DFT results

monoclinic K2TiCl2I4 [C2/m, no. 12], fixed K2HfCl2I4 cell
functional: r²SCAN+D3(BJ)-ATM
remark: without LO-TO splitting
highest zone-center phonon: 360 cm-1

Al4AsP3 [P3m1]
functional: r²SCAN+D3(BJ)
hole mass (harmonic mean over directions): 0.397 m_e

orthorhombic Ag3Cu [Pmm2, no. 25]
functional: HSE06
lowest optical phonon at the zone centre (negative if imaginary): 65.28 cm⁻¹

MgGe2S2Se [I4/mmm]
functional: PET-OMAD-S (machine-learned potential)
remark: without LO-TO splitting
highest zone-center phonon: 228 cm-1

Ti2Rh2Co3Ni [Fmmm]
functional: LDA
remark: doubtful: it includes the strain energy of another functional's geometry
formation energy: -0.46 eV/atom

tetragonal TiRu2P2 [I4/mmm, no. 139]
functional: PET-MAD-S 1.6 (machine-learned potential)
bulk modulus: 198 GPa

monoclinic PdCuZn4 [C2/m, no. 12]
functional: HSE06
calculated band gap: 0.00 eV

monoclinic HgZn3S2Se2 [Pm, no. 6], uniaxial strain ∥ [100]: +2%
functional: SOGGA
volume: 22.2 Å³/atom